Calculated properties

r²SCAN run on amorphous In-Ga-Zn oxide (In:Ga:Zn = 5:1:6), Zn atom (bonded to 4 O at 1.95 to 2.02 Å), defect-free, quenched sample 7 (remark: such values missed their lab check; a learned potential made the glass) finished: C_Q(⁶⁷Zn) = -13.9 MHz, EFG tensor asymmetry = 0.28
HSE06 run on O vacancy with added 2 H near the interface of SiO2 on Si(001) (model 3), at a depth of 5.6 Å in amorphous SiO2 from interface 1 (remark: one site in one model; the passivant doesn't stay bonded at the defect; its rebonding leaves an atom further out short of a bond; the defect moves or rebonds away from this site; this method missed its lab check) finished: isotropic HFCC (29Si) of the atom with the largest spin population, charge state +3 = -216.0 MHz
LDA run on Ce-doped monoclinic HfO2 (P21/c) with 12.5% of cation sites substituted, film constrained in plane to the (001) net of the polar phase, biaxially strained by -2%, own lowest-energy orientation, alloy modeled by one Hf28Ce4O64 SQS (remark: not checked against measurements; the monoclinic phase is strongly distorted) finished: average clamped static dielectric constant = 19.6, out-of-plane static permittivity at fixed strain, long axis along the film normal and twofold axis in plane = 18.0, average ion-clamped dielectric constant ε_∞ = 5.31, smallest principal static relative permittivity, strain-clamped = 17.8, ε_2^S (static, ε_1^S ≤ ε_2^S ≤ ε_3^S, principal values) = 18.3, largest principal static dielectric constant at fixed strain = 22.7
optB86b-vdW on r²SCAN geometries run on TaSi2 (space group P6222), K migration by the vacancy mechanism, on Si's site, paired with a vacancy of Si (remark: not checked against measurements) finished: solute–vacancy binding energy (positive = attractive) = 1.88 eV
rev-vdW-DF2 run on bilayer of GaSe-type Ga2SSe (S-Ga-Ga-Se from the bottom) on GaS in AbbA BccB stacking, stacking notation starts at the bottom, capitals mark anions, common in-plane lattice imposed on the layers (remark: not checked against measurements) finished: valence band edge E_v relative to the vacuum above the top surface = -5.844 eV, energy of the conduction band bottom with the top-side vacuum level set to zero = -4.004 eV
HSE06-D3(BJ)//r²SCAN+rVV10 run on hydroxyl-covered α-Al2O3(0001) surface bearing 15.3 bridging OH groups nm⁻², reaction O-SiMe3* + [AlMe2(OiPr)]2 → O-Al2Me3(OiPr)2* + SiMe4 (inhibitor's displacement; following O-H* + SiMe3(NMe2) → O-SiMe3* + HNMe2; the grafted Si is bonded to one O of the surface), slab model with a 1.37 nm² lateral cell (remark: not checked against measurements) finished: adsorption energy before reaction (negative if bound) = -1.15 eV, reaction energy from separated reactants to separated products = -1.03 eV, best-site reaction energy including product desorption, from separated reactants to separated products (best of the sites found) = -1.50 eV, energy change from separated reactants to products still adsorbed on the surface = -1.62 eV, desorption energy of the gaseous product = 0.59 eV
r²SCAN+rVV10 run on AlOF in the amorphous phase, ligand transfer F* + AlCl3 → Cl* + AlFCl2, which hands Cl to a top Al atom (originally bonded to 4 F and 2 O), periodic surface cell, 1.39 nm² in area (remark: not checked against measurements; one site of one small amorphous model; the starting site has a lower form) finished: adsorption energy before reaction (negative if bound) = -1.82 eV, reaction energy from the separated reactants to the separated products = 0.10 eV, reaction energy with products still adsorbed, relative to the separated reactants = -1.68 eV, product desorption energy = 1.79 eV
r²SCAN run on beta-Si3N4, substitutional O impurity at the N site neighboring a vacancy on the N sublattice (O_N–V_N), N sites with 3 Si ligands, mean bond length 1.73 Å, and 3 Si ligands, mean bond length 1.74 Å, net spin moment 1 μB when the charge is +1 and 0 μB when it is 0 (remark: one charge is never the lowest (negative U); this method missed its lab check) finished: (0/+) level relative to the valence band maximum = 1.18 eV, (0/+) level's depth below the conduction band minimum = 3.81 eV
r²SCAN+rVV10 run on Sn(NMe2)4 adsorbed on GaN(0001), with OH on three in four of the top Ga atoms and H2O on the rest, undissociated, 0.95 molecules/nm² (remark: not checked against measurements; the slab has an unscreened polarization field; the surface is metastable, as it has a lower form) finished: E_slab+ads − E_slab − E_ads,free = -1.01 eV
binary-encounter-Bethe (BEB) theory on G0W0 levels//ωB97X-D3(BJ) run on gaseous SiCl2(NCMe), name: (acetonitrile)dichlorosilicon (remark: this method missed its lab check) finished: peak value of the total electron ionisation cross-section Q_ion = 17.6 Å²
LAK on r²SCAN geometries run on amorphous InZnO_x (In/Zn = 2/1), O atom (bonded to 3 In; 2.75 Å from the defect) at an O vacancy holding one H (charge -1; as H on metal; the missing O was bonded to 3 In; nearest metals In at 1.7 Å, In at 2.3 Å, In at 2.5 Å, In at 3.0 Å and In at 3.0 Å) (remark: such values missed their lab check; a learned potential made the glass; the structure isn't a minimum in HSE06; it may ionize in a larger cell; metals trap two of the electrons, and in HSE06 such forms are almost never as stable as charge +1) finished: ¹⁷O quadrupole coupling C_Q (eQV_zz/h) = 4.92 MHz
ωB97M-V//ωB97X-D3(BJ) run on protonolysis reaction MoCl4(g) + CH3CH2OH(g) → Mo(CH3CH2O)Cl3(g) + HCl(g) (remark: this method missed its lab check on activation energies; the saddle lies below the separated products) finished: transition-state enthalpy relative to the separated reactants at 298 K for the triplet pathway = -11.0 kJ mol⁻¹